DFT results

CCSD(T)//ωB97X-D3(BJ) predicts that the gas-phase dissociation pyrrolidine → C4H8N (SMILES [CH]1CCCN1) + H (remark: not checked against measurements) has a D_0 of 3.84 eV. transition-state theory on ωB97M-V//r²SCAN+rVV10 predicts that the reaction C4H12NSi* + H2O → C4H13NOSi + H* at a full inhibitor layer of bis(dimethylamino)dimethylsilane (bound by SiMe2(NMe2)2 + H* → SiC4H12N* + C2H7N; 0.7 per nm²) on methylated amorphous SiO2 with 2.8 Si-CH3/nm² and 1.4 OH/nm² (model of SiOCH) (1.45 nm² surface unit cell, gas-phase pressure of 10 Pa) (remark: r2SCAN+rVV10 missed its lab check on layers' densities and losses; one patch of a glass that a learned potential made; the slab may have a lower form) has a log10(r_net / s⁻¹) per site at 150 °C, competing reactions neglected of -16.6, a log10(r_net / s⁻¹) per site at 250 °C, competing reactions neglected of -13.5, a log10(r_net / s⁻¹) per site at 350 °C, competing reactions neglected of -11.4 and a log10(r_net / s⁻¹) per site at 450 °C, competing reactions neglected of -9.8.